DFT results

1. clean rutile TiO2(110), ordered monolayer of the thiol C10H5F17S (R-SH → RS* + H*, R = 1H,1H,2H,2H-perfluorodecyl, H* on a surface anion): r2SCAN+rVV10 on rev-vdW-DF2 geometries (remark: not checked against measurements; sensitive to the slab's thickness; a small difference, which magnifies errors; at one density or more, protons moved, so the layer isn't quite the equation's product) reaction energy per additional molecule as coverage goes from 2.61 to 3.49 nm⁻² (negative if favourable) -1.8 eV